First-principles data

In the lab, Ti5Te4 (Ti5Te4 type, tI18, I4/m) at ambient pressure shows a = 10.16, c = 3.772 Å. We ran r2SCAN on Ti5Te4 (space group I4/m) (at 1.5 GPa) and found that its a-axis length is 10.13 angstrom, its unit-cell parameter c is 3.726 angstrom, its mass density is 6.507 g/cc, its average nearest-neighbor distance ⟨dNN⟩ is 2.781 angstrom, its minimum first-shell coordination distance d_min of Te is 2.767 angstrom and its largest Te–ligand distance in the first coordination shell is 2.894 angstrom. When Cu3CoPt2Ni2 (space group Pmmm) is calculated with r2SCAN (remark: doubtful: it includes the strain energy of another functional's geometry), the ΔHf is -0.06 eV atom⁻¹. When CoRu2Cu (space group P4/mmm) is calculated with rSCAN (remark: doubtful: it includes the strain energy of another functional's geometry), the ΔHf is 0.30 eV atom⁻¹. We ran PET-OMat-S (machine-learned potential) on MnCoPd2Ni2 (space group P2/m) and found that its volume is 12.8 Å^3/atom. When La3CuZn2CdSi2 (space group Amm2) (in the Sc3CuZn2CdSi2 lattice) is calculated with PBEsol, the DOS within ~0.2 eV of EF is 0.542 states/eV per atom. When SnCd4SSe4 (space group R3m) is calculated with LDA (remark: doubtful: it includes the strain energy of another functional's geometry), the ΔHf is -0.53 eV atom⁻¹. We ran r2SCAN+rVV10 on InB3N2Sb2 (space group Pmm2) and found that its volume is 16.9 Å^3/atom. When Sn3Hg3Se2Te4 (space group C2/m) (C2/m ordered phase, 50% dissimilar pairs) is calculated with vdW-DF-C09, the DOS within ~0.4 eV of EF is 0.331 states/eV per atom. We ran PET-OMat-S (machine-learned potential) on Co2AlSn (space group I4/mmm) and found that its volume is 13.7 Å^3/atom. When C9H11NO3 (space group P1) is calculated with PET-MAD-S 1.6+D3(BJ) (machine-learned potential) (remark: without LO-TO splitting), the maximum zone-center phonon frequency (no LO-TO splitting) is 3407 1/cm. We ran r2SCAN on Ta3Mo5 (space group Imm2) and found that its largest Ta–ligand distance in the first coordination shell is 3.241 angstrom. We ran PET-OMat-S (machine-learned potential) on Zr2C (space group Pnma) and found that its ΔHf is -0.64 eV atom⁻¹. When LaGaO3 (orthorhombic perovskite, Pnma) is measured, the band gap is 4.4 eV. We ran HSE06 on rhombohedral LaGaO3 (space group R-3c) and found that its computed direct band gap is 5.613 eV. When MnMoP2 (space group P63/mmc) is calculated with LDA (VWN), the magnetic moment per atom is 0.40 μB per atom. When Sc2IrCo (space group I4_1/amd) is calculated with PET-OMat-S (machine-learned potential), the speed of sound (shear waves, polycrystal) is 2.720 km/s and the elastic Debye temperature θD is 357.8 K. We ran PBEsol on CsSnBiBr6 (space group P312) and found that its volume is 42.8 Å^3/atom. We ran r2SCAN on TiAsS4 (space group P2/m) and found that its optical reflectivity at a wavelength of 589 nm is 27.48 %, its refractive index at a wavelength of 589 nm is 2.576, its optical constant k at λ = 589 nm is 1.192, its refractive index at a wavelength of 193 nm is 1.600 and its optical constant k at λ = 193 nm is 2.768. When Ca2VO3 (space group Immm) is calculated with MS1, the largest local spin magnetic moment μ_spin is 2.532 μ_B. We ran WC on Ba2Nb5O9 (space group P4/mmm) (+2% (001) biaxial strain) and found that its DOS within ~0.4 eV of EF is 0.216 states/eV per atom. We ran WC on FeCo3Al2 (space group P4/mmm) (+1% uniaxial strain along [001]) and found that its DOS within ~0.2 eV of EF is 0.374 states/eV per atom, its near-EF spin polarization is 26.69 %, its largest local spin magnetic moment μ_spin is 2.775 μ_B, its E_MCA (positive: easy axis, negative: easy plane) is 0.039 meV/atom, its magneto-crystalline anisotropy energy (MAE) per volume (positive values favour an easy axis) is 0.543 MJ/m³ and its element-resolved orbital moment for the most magnetic element is 0.066 μ_B. When LaEu2Al6Ge6 (space group P-31m) is calculated with PBEsol, the DOS within ~0.4 eV of EF is 0.981 states/eV per atom, the near-EF spin polarization is 78.99 % and the largest local spin magnetic moment μ_spin is 6.527 μ_B. When InAlB2P4 (space group P3m1) is calculated with r2SCAN, the ΔHf is -0.11 eV atom⁻¹. When FePd6Sb (space group P4/mmm) is calculated with PBEsol, the DOS within ~0.2 eV of EF is 0.660 states/eV per atom, the near-EF spin polarization is -42.26 % and the largest local spin magnetic moment μ_spin is 3.441 μ_B. We ran PET-MAD-S 1.6 (machine-learned potential) on InAlO3 (space group R3c) (-1.5% biaxial strain parallel to (0001), zero out-of-plane strain) and found that its E_strain is 8.227 meV/atom and its direction-averaged in-plane stress σip (positive for tension) is -8.857 GPa.